Rh2CaP2 (I4/mmm), P-site As (As_P), dopant: As, 25% by LAK -> DOS within ~0.4 eV of EF 0.529 states/eV per atom
HfSrB2C2 (P-3m1), neutral C-site vacancy (V_C), 24-site supercell, all Δμ = 0 relative to the elemental phases by PET-OMAD-S (machine-learned potential) -> ΔEf 2.8 eV
CoCN2 (P63/mmc) by r2SCAN+rVV10 -> DOS within ~0.4 eV of EF 0.337 states/eV per atom
AlCoMn2 (F-43m), Co-site Au (Au_Co), 1/8 substitution by optB88-vdW (remark: doubtful: it includes the strain energy of another functional's geometry) -> substitution energy E_sub -0.7 eV
WTi (Pmmn), neutral Ti-site vacancy (V_Ti) (next to 8 Ti and 6 W), calculated in a cell of 32 atoms by DFT-PBEsol -> DOS within ~0.4 eV of EF 1.123 states/eV per atom
copper zinc tin sulphide (I-42m), Zn-site Cr (Cr_Zn), 1/5 substitution by GW (G0W0 from r2SCAN) -> computed gap between the highest occupied and lowest unoccupied levels 0.144 eV
ordered Sr0.5Ca2.5Mg2 (P4/mmm), (110) surface, 5.6 Å thick film by DFT-r2SCAN -> electron work function 2.8 eV
AgPdCaSi2, (100) film, thickness ≈ 10 Å, Au substituted for the outermost Ag by DFT-HSE06 -> DOS within ~0.2 eV of EF 0.390 states/eV per atom
tetragonal barium dioxide, (100) surface, 3.8 Å thick film by DFT-PBEsol -> CBM depth below vacuum 1.5 eV
InPtMg (F-43m), (110) surface, 11.1 Å thick film by DFT-PBEsol -> specific surface energy 1.0 J/m2
Co2Ir2Ru, (0001) film, slab thickness of about 10 Å, indexed in the ordered cell, Ir atoms nearest the surface replaced with Cu by DFT-r2SCAN -> computed band-gap energy 0.0 eV
AlGa7B16 (P6/mmm) by DFT-HSE06 -> DOS within ~0.4 eV of EF 0.136 states/eV per atom
thallic fluoride (Pnma), (010) surface, 3.5 Å thick film by HSE06+BSE -> EB of the lowest-lying direct exciton 2.391 eV, optical gap (lowest bright exciton) 2.273 eV
Al2InSc2N5 (Imm2), (010) surface, 8.8 Å thick film by DFT-HSE06 -> ionization potential 4.7 eV
ordered InP0.25As0.75 (P222_1), As-site Sn (Sn_As) (site 3 of 3), 1/12 substitution by DFT-r2SCAN -> unit-cell edge length a 6.053 Å, b lattice parameter 12.30 Å, cell parameter along the c axis 6.059 Å, mean dopant–neighbour distance over the 4 closest atoms 2.771 Å, volume change per atom 1.542 %
AgPdSrBa (C2) by DFT-PBEsol -> DOS within ~0.4 eV of EF 0.518 states/eV per atom, G_Hill 15.98 GPa, Young's modulus (Voigt–Reuss–Hill average) 41.35 GPa, νH 0.293, longitudinal wave speed cL in a polycrystal 2.986 km/s, transverse sound velocity vt of the polycrystalline aggregate 1.615 km/s
HgCd2MgS4 (Pm), neutral H interstitial (H_i), 32-site supercell, all Δμ = 0 relative to the elemental phases by DFT-HSE06 (remark: doubtful: it includes the strain energy of another functional's geometry) -> ΔEf 1.7 eV
Ru2Cr (C2/m) by DFT-PBEsol -> minimum distance between any two atoms 2.549 Å
Au2Ag7 (P-62m), (10-10) surface, 20.6 Å film by DFT-PBEsol -> DOS within ~0.2 eV of EF 0.261 states/eV per atom
Ba2PtAs2 (C2/m), (010) surface, 6.4 Å film by DFT-PBEsol -> electron work function 3.1 eV
Ag3Pt3Te8 (R-3m), Te-site P (P_Te) (next to 1 Ag and 3 Pt), 1/16 substitution by DFT-r2SCAN -> unit-cell edge length a 8.072 Å, cell parameter along the c axis 20.06 Å, mean dopant–neighbour distance over the 4 closest atoms 2.480 Å, volume change per atom -2.385 %
Ba2Sr8Mg (P4/mmm), neutral Ba vacancy, 33-atom cell by v2-sregTM -> DOS within ~0.4 eV of EF 1.539 states/eV per atom
GaNiPdBa (R3m), (11-20) surface, 8.6 Å thick film by DFT-HSE06 -> electron work function 2.9 eV
Hg2Yb (P6/mmm), Yb-site Sc (Sc_Yb), 1/12 substitution by DFT-r2SCAN (remark: doubtful: the average over energy may be far from the value at the Fermi level itself, and can even change the other way) -> DOS within ~0.4 eV of EF 3.545 states/eV per atom